Simulation summary

According to PBEsol, P21/c-phase ZrO$_2$ with 6.25% of cation sites Al, 6.25% of cation sites Sc and 3.12% of O sites vacant to compensate charge (cell and ions relaxed to zero stress, single Zr$_{28}$Al$_2$Sc$_2$O$_{62}$ SQS cell) has a mean static k value at fixed strain of 20.7, a smallest principal static relative permittivity, strain-clamped of 17.4, an intermediate principal low-frequency dielectric constant at constant strain, ionic plus electronic of 21.2 and a largest principal static ε$_r$ at constant strain of 23.4.
According to HSE06, t-Hf$_{0.5}$Zr$_{0.5}$O$_2$:La (P42/nmc) with 18.8% La on the cation sublattice and 4.69% charge-compensating V_O on the O sublattice (cell and ions relaxed to zero stress, single Hf$_{13}$Zr$_{13}$La$_6$O$_{61}$ SQS cell) (remark: the same calculation in r2SCAN+rVV10 missed its lab check; the tetragonal cell is distorted, and is tetragonal only on average; nearer to cubic than to tetragonal) has a mean static k value at fixed strain of 29.0, a smallest principal static relative permittivity, strain-clamped of 24.5, an intermediate principal low-frequency dielectric constant at constant strain, ionic plus electronic of 30.3 and a largest principal static ε$_r$ at constant strain of 32.1.
According to PBEsol, polar orthorhombic (Pca21) ZrO$_2$ with Gd on 6.25% of the cation sites and compensating vacancies on 1.56% of the O sites ((111) film, +2% epitaxial strain, one Zr$_{30}$Gd$_2$O$_{63}$ SQS supercell) (remark: not checked against measurements) has a mean static k value at fixed strain of 32.6, an out-of-plane static dielectric constant at fixed strain of 31.5, an ε$_∞$ (mean) of 5.42, a static dielectric constant along the long a axis at fixed strain of 24.1, a clamped static relative permittivity along b of 32.9 and a static dielectric constant along the polar c axis at fixed strain of 40.9.
According to r²SCAN, Hf$_{0.5}$Zr$_{0.5}$O$_2$:Zn (6.25 cat%) in the monoclinic P21/c phase with compensating V_O on 3.12% of sites (cell and ions relaxed to zero stress, single Hf$_{15}$Zr$_{15}$Zn$_2$O$_{62}$ SQS cell) has a mean static k value at fixed strain of 18.4, a smallest principal static relative permittivity, strain-clamped of 15.6, an intermediate principal low-frequency dielectric constant at constant strain, ionic plus electronic of 19.2 and a largest principal static ε$_r$ at constant strain of 20.3.
According to r²SCAN, Hf$_{0.5}$Zr$_{0.5}$O$_2$:Pb (6.25 cat%) in the monoclinic P21/c phase with compensating V_O on 3.12% of sites (cell and ions relaxed to zero stress, single Hf$_{15}$Zr$_{15}$Pb$_2$O$_{62}$ SQS cell) has a mean static k value at fixed strain of 20.2, a smallest principal static relative permittivity, strain-clamped of 17.1, an intermediate principal low-frequency dielectric constant at constant strain, ionic plus electronic of 21.6 and a largest principal static ε$_r$ at constant strain of 22.1.
According to r²SCAN, ZrO$_2$ with the monoclinic P21/c structure and 12.5% cationic substitution by Ti (lattice-matched to the polar phase's (001) plane under +2% biaxial strain, own minimum-energy orientation, cation disorder from a single Zr$_{28}$Ti$_4$O$_{64}$ SQS) (remark: not checked against measurements) has a mean static k value at fixed strain of 22.9, an out-of-plane static dielectric constant at constant strain, long and twofold axes lying in the film plane of 26.9, an ε$_∞$ (mean) of 5.04, a smallest principal static relative permittivity, strain-clamped of 17.8, an intermediate principal low-frequency dielectric constant at constant strain, ionic plus electronic of 23.8 and a largest principal static ε$_r$ at constant strain of 27.2.
According to HSE06, Hf$_{0.5}$Zr$_{0.5}$O$_2$ with the monoclinic P21/c structure and 6.25% cationic substitution by C (cell and ions relaxed to zero stress, single Hf$_{15}$Zr$_{15}$C$_2$O$_{64}$ SQS cell) has a mean static k value at fixed strain of 17.1, a smallest principal static relative permittivity, strain-clamped of 15.1, an intermediate principal low-frequency dielectric constant at constant strain, ionic plus electronic of 17.7 and a largest principal static ε$_r$ at constant strain of 18.3.
According to PBEsol, a (110) superlattice of rutile TiO2 and GeO2 (1 and 1 cation planes in turn, stress-free, space group Pmm2, the ideal rutile cell's axes a ≤ b, single domain at 0 K and fixed strain) (remark: the same calculation in r2SCAN+rVV10 missed its lab check; functionals disagree on whether it's polar; the cell is polar, so this may be a frozen ferroelectric's response; undoped rutile TiO2 comes out much too soft) has an average total (electronic + ionic) dielectric constant of 66.1, a total (electronic + ionic) out-of-plane dielectric constant of 30.7, a static κ along the a axis of 42.4, a static relative permittivity along the b axis of 42.4 and a static permittivity parallel to the c axis of 113.
According to PBEsol, polar orthorhombic (Pca21) ZrO$_2$ with Ba on 3.12% of the cation sites and compensating vacancies on 1.56% of the O sites ((111) film, -2% epitaxial strain, one Zr$_{31}$BaO$_{63}$ SQS supercell) (remark: not checked against measurements) has a mean static k value at fixed strain of 25.5, an out-of-plane static dielectric constant at fixed strain of 27.0, an ε$_∞$ (mean) of 5.50, a static dielectric constant along the long a axis at fixed strain of 21.9, a clamped static relative permittivity along b of 26.2 and a static dielectric constant along the polar c axis at fixed strain of 28.5.
At the PBEsol level, monoclinic (P21/c) Hf0.5Zr0.5O2 with Al on 6.25% of the cation sites and W on 3.12% of the cation sites (stress-free, one quasi-random Zr15Hf14Al2WO64 cell) shows a mean static k value at fixed strain of 19.9, a smallest principal static relative permittivity, strain-clamped of 16.4, an intermediate principal low-frequency dielectric constant at constant strain, ionic plus electronic of 20.6 and a largest principal static ε$_r$ at constant strain of 22.6.
According to r²SCAN, monoclinic (P21/c) Hf0.5Zr0.5O2 with Al on 6.25% of the cation sites and compensating vacancies on 1.56% of the O sites (clamped to the polar phase's (001) plane at -3% biaxial strain, in its own lowest orientation, one quasi-random Hf15Zr15Al2O63 cell) (remark: not checked against measurements) has a mean static k value at fixed strain of 17.9, a clamped out-of-plane static dielectric constant with the long axis normal to the film and the 2-fold axis in-plane of 15.4, an ε$_∞$ (mean) of 4.64, a smallest principal static relative permittivity, strain-clamped of 14.9, an intermediate principal low-frequency dielectric constant at constant strain, ionic plus electronic of 18.8 and a largest principal static ε$_r$ at constant strain of 20.1.
At the LDA level, tetragonal (P42/nmc) HfO$_2$ co-doped with 3.12 at.% La and 3.12 at.% Ta (cation basis) (cell and ions relaxed to zero stress, single Hf$_{30}$LaTaO$_{64}$ SQS cell) (remark: the same calculation in r2SCAN+rVV10 missed its lab check; the tetragonal cell is distorted, and is tetragonal only on average; functionals disagree widely) shows a mean static k value at fixed strain of 32.9, a smallest principal static relative permittivity, strain-clamped of 22.0, an intermediate principal low-frequency dielectric constant at constant strain, ionic plus electronic of 35.5 and a largest principal static ε$_r$ at constant strain of 41.2.
At the LDA level, polar orthorhombic (Pca21) HfO2 with Y on 6.25% of the cation sites and F on 3.12% of the anion sites (stress-free, one quasi-random Hf30Y2O62F2 cell) shows a mean static k value at fixed strain of 20.7, a static dielectric constant along the long a axis at fixed strain of 18.6, a clamped static relative permittivity along b of 22.6 and a static dielectric constant along the polar c axis at fixed strain of 21.0.
According to PBEsol, tetragonal (P42/nmc) Hf$_{0.5}$Zr$_{0.5}$O$_2$ co-doped with 6.25 at.% La and 6.25 at.% P (cation basis) (cell and ions relaxed to zero stress, single Hf$_{14}$Zr$_{14}$La$_2$P$_2$O$_{64}$ SQS cell) (remark: the same calculation in r2SCAN+rVV10 missed its lab check; the tetragonal cell is distorted, and is tetragonal only on average; the cell is held, and may deform if free) has a mean static k value at fixed strain of 47.9, a smallest principal static relative permittivity, strain-clamped of 27.0, an intermediate principal low-frequency dielectric constant at constant strain, ionic plus electronic of 49.8 and a largest principal static ε$_r$ at constant strain of 67.0.
At the r²SCAN level, HfO$_2$:Al (6.25 cat%) in the monoclinic P21/c phase with compensating V_O on 1.56% of sites (lattice-matched to the polar phase's (111) plane under -2% biaxial strain, own minimum-energy orientation, cation disorder from a single Hf$_{30}$Al$_2$O$_{63}$ SQS) (remark: not checked against measurements; the monoclinic phase is strongly distorted) shows a mean static k value at fixed strain of 20.3, a low-frequency clamped dielectric constant normal to the film, long axis at about 55° and twofold axis at about 55° to the normal, normal within its acute angle of 18.8, an ε$_∞$ (mean) of 4.45, a smallest principal static relative permittivity, strain-clamped of 14.5, an intermediate principal low-frequency dielectric constant at constant strain, ionic plus electronic of 20.2 and a largest principal static ε$_r$ at constant strain of 26.3.
At the r²SCAN+rVV10 level, tetragonal (P42/nmc) HfO2 with Si on 6.25% of the cation sites (clamped to the polar phase's (111) plane at 0% biaxial strain, in its own lowest orientation, one quasi-random Hf30Si2O64 cell) (remark: this method missed its lab check; the tetragonal cell is distorted, and is tetragonal only on average; linear only in small fields; functionals disagree widely) shows a mean static k value at fixed strain of 104.6, a static ε$_{zz}$ at fixed strain, z along the film normal and the fourfold axis at about 55° to z of 100.6, a smallest principal static relative permittivity, strain-clamped of 19.3, an intermediate principal low-frequency dielectric constant at constant strain, ionic plus electronic of 38.5 and a largest principal static ε$_r$ at constant strain of 256.1.
According to r²SCAN+rVV10 with PBEsol's Born charges and ε∞, perovskite SrTiO$_3$:Bi,Li (1 Bi_Sr + 1 Li_Sr per 4 f.u.) (most stable configuration found, fully relaxed, Pm symmetry, pseudocubic a ≤ b ≤ c, clamped single-domain values at 0 K) (remark: this method missed its lab check; the cell is polar, so this may be a frozen ferroelectric's response; omits the quantum motion that keeps real SrTiO3 non-polar) has an average total (electronic + ionic) dielectric constant of 59.0, a static κ along the a axis of 65.8, a static relative permittivity along the b axis of 79.2 and a static permittivity parallel to the c axis of 32.0.
According to PBEsol, the rutile polymorph of TiO$_2$ ((111) film strained 25% of the way to the lattice of RhO2, space group Imma, the ideal rutile cell's axes a ≤ b, single domain at 0 K and fixed strain) (remark: the same calculation in r2SCAN+rVV10 missed its lab check; its symmetry isn't settled; undoped rutile TiO2 comes out much too soft) has an average total (electronic + ionic) dielectric constant of 371, a zero-frequency dielectric constant for E ⊥ film plane of 465, a static κ along the a axis of 227, a static relative permittivity along the b axis of 227 and a static permittivity parallel to the c axis of 660.
At the PBEsol level, polar orthorhombic (Pca21) HfO$_2$ with Gd on 6.25% of the cation sites and compensating vacancies on 1.56% of the O sites ((001) film, +1% epitaxial strain, one Hf$_{30}$Gd$_2$O$_{63}$ SQS supercell) (remark: not checked against measurements) shows a mean static k value at fixed strain of 23.6, an out-of-plane static dielectric constant at fixed strain of 24.1, an ε$_∞$ (mean) of 5.08, a static dielectric constant along the long a axis at fixed strain of 20.8, a clamped static relative permittivity along b of 26.0 and a static dielectric constant along the polar c axis at fixed strain of 24.1.
At the HSE06 level, polar orthorhombic (Pca21) Hf0.5Zr0.5O2 with S on 6.25% of the anion sites (cell and ions relaxed to zero stress, single Hf$_{16}$Zr$_{16}$O$_{60}$S$_4$ SQS cell) shows a mean static k value at fixed strain of 25.2, a static dielectric constant along the long a axis at fixed strain of 21.8, a clamped static relative permittivity along b of 25.0 and a static dielectric constant along the polar c axis at fixed strain of 28.7.
According to HSE06, P42/nmc ZrO$_2$ containing 6.25 cation% Y, 6.25 cation% Gd and compensating vacancies on 3.12% of O sites (cell and ions relaxed to zero stress, single Zr$_{28}$Y$_2$Gd$_2$O$_{62}$ SQS cell) (remark: the same calculation in r2SCAN+rVV10 missed its lab check; the tetragonal cell is distorted, and is tetragonal only on average) has a mean static k value at fixed strain of 32.8, a smallest principal static relative permittivity, strain-clamped of 28.2, an intermediate principal low-frequency dielectric constant at constant strain, ionic plus electronic of 33.1 and a largest principal static ε$_r$ at constant strain of 37.2.
At the r²SCAN+rVV10 level, t-ZrO$_2$:Y (P42/nmc) with 6.25% Y on the cation sublattice and 1.56% charge-compensating V_O on the O sublattice (lattice-matched to the polar phase's (001) plane under +2% biaxial strain, own minimum-energy orientation, cation disorder from a single Zr$_{30}$Y$_2$O$_{63}$ SQS) (remark: this method missed its lab check; the tetragonal cell is distorted, and is tetragonal only on average) shows a mean static k value at fixed strain of 38.7, an out-of-plane static permittivity at fixed strain, fourfold axis in plane of 34.8, a smallest principal static relative permittivity, strain-clamped of 18.5, an intermediate principal low-frequency dielectric constant at constant strain, ionic plus electronic of 32.0 and a largest principal static ε$_r$ at constant strain of 65.5.
At the r²SCAN+rVV10 with PBEsol's Born charges and ε∞ level, Sr-site-substituted SrTiO$_3$ in the perovskite structure (3 Ba per 4 f.u.) (lowest arrangement found, (001) film at +3% biaxial strain, space group Pmm2, pseudocubic axes a ≤ b, single domain at 0 K and fixed strain) (remark: this method missed its lab check; for one orientation of the dopants; the cell is polar, so this may be a frozen ferroelectric's response; omits the quantum motion that keeps real SrTiO3 non-polar) shows an average total (electronic + ionic) dielectric constant of 42.6, a zero-frequency dielectric constant for E ⊥ film plane of 69.9, a static κ along the a axis of 28.9, a static relative permittivity along the b axis of 28.9 and a static permittivity parallel to the c axis of 69.9.
At the LDA level, P21/c-phase ZrO$_2$ with 3.12% of cation sites Ga, 3.12% of cation sites Sc and 1.56% of O sites vacant to compensate charge (cell and ions relaxed to zero stress, single Zr$_{30}$GaScO$_{63}$ SQS cell) shows a mean static k value at fixed strain of 19.5, a smallest principal static relative permittivity, strain-clamped of 16.4, an intermediate principal low-frequency dielectric constant at constant strain, ionic plus electronic of 20.4 and a largest principal static ε$_r$ at constant strain of 21.8.
At the r²SCAN+rVV10 level, orthorhombic Pca2_1 ZrO$_2$ with Y and Ti on 12.5% and 6.25% of the cation sites and compensating V_O on 3.12% of the O sites (cell and ions relaxed to zero stress, single Zr$_{26}$Y$_4$Ti$_2$O$_{62}$ SQS cell) (remark: the polar phase is strongly distorted) shows a mean static k value at fixed strain of 27.3, a static dielectric constant along the long a axis at fixed strain of 22.4, a clamped static relative permittivity along b of 27.5 and a static dielectric constant along the polar c axis at fixed strain of 31.9.
According to HSE06, P42/nmc HfO$_2$ containing 6.25 cation% Gd, 3.12 cation% Ti and compensating vacancies on 1.56% of O sites (cell and ions relaxed to zero stress, single Hf$_{29}$Gd$_2$TiO$_{63}$ SQS cell) (remark: the same calculation in r2SCAN+rVV10 missed its lab check; the tetragonal cell is distorted, and is tetragonal only on average) has a mean static k value at fixed strain of 39.3, a smallest principal static relative permittivity, strain-clamped of 20.5, an intermediate principal low-frequency dielectric constant at constant strain, ionic plus electronic of 46.0 and a largest principal static ε$_r$ at constant strain of 51.5.
At the LDA level, monoclinic (P21/c) HfO2 with Mg on 6.25% of the cation sites and Ta on 12.5% of the cation sites (stress-free, one quasi-random Hf26Ta4Mg2O64 cell) shows a mean static k value at fixed strain of 18.2, a smallest principal static relative permittivity, strain-clamped of 14.9, an intermediate principal low-frequency dielectric constant at constant strain, ionic plus electronic of 18.8 and a largest principal static ε$_r$ at constant strain of 20.8.
At the LDA level, tetragonal P42/nmc HfO$_2$ with Ce substituting 6.25% of the cations (lattice-matched to the polar phase's (111) plane under +3% biaxial strain, own minimum-energy orientation, cation disorder from a single Hf$_{30}$Ce$_2$O$_{64}$ SQS) (remark: the same calculation in r2SCAN+rVV10 missed its lab check; the tetragonal cell is distorted, and is tetragonal only on average) shows a mean static k value at fixed strain of 25.4, a static ε$_{zz}$ at fixed strain, z along the film normal and the fourfold axis at about 55° to z of 22.9, a smallest principal static relative permittivity, strain-clamped of 20.1, an intermediate principal low-frequency dielectric constant at constant strain, ionic plus electronic of 26.9 and a largest principal static ε$_r$ at constant strain of 29.2.
According to r²SCAN+rVV10, polar orthorhombic (Pca21) HfO2 with Sn on 18.8% of the cation sites (stress-free, one quasi-random Hf26Sn6O64 cell) has a mean static k value at fixed strain of 21.4, a static dielectric constant along the long a axis at fixed strain of 18.0, a clamped static relative permittivity along b of 22.5 and a static dielectric constant along the polar c axis at fixed strain of 23.8.
According to HSE06, polar orthorhombic (Pca21) Hf0.5Zr0.5O2 with Be on 9.38% of the cation sites and compensating vacancies on 4.69% of the O sites (stress-free, one quasi-random Zr15Hf14Be3O61 cell) has a mean static k value at fixed strain of 21.8, a static dielectric constant along the long a axis at fixed strain of 20.5, a clamped static relative permittivity along b of 21.6 and a static dielectric constant along the polar c axis at fixed strain of 23.2.
At the PBEsol level, monoclinic (P21/c) HfO2 with Cd on 9.38% of the cation sites and compensating vacancies on 4.69% of the O sites (stress-free, one quasi-random Hf29Cd3O61 cell) shows a mean static k value at fixed strain of 18.6, a smallest principal static relative permittivity, strain-clamped of 16.1, an intermediate principal low-frequency dielectric constant at constant strain, ionic plus electronic of 19.1 and a largest principal static ε$_r$ at constant strain of 20.7.
At the r²SCAN level, Hf$_{0.75}$Zr$_{0.25}$O$_2$:Al (12.5 cat%) in the monoclinic P21/c phase with compensating V_O on 3.12% of sites (cell and ions relaxed to zero stress, single Hf$_{21}$Zr$_7$Al$_4$O$_{62}$ SQS cell) shows a mean static k value at fixed strain of 18.0, a smallest principal static relative permittivity, strain-clamped of 14.9, an intermediate principal low-frequency dielectric constant at constant strain, ionic plus electronic of 18.6 and a largest principal static ε$_r$ at constant strain of 20.4.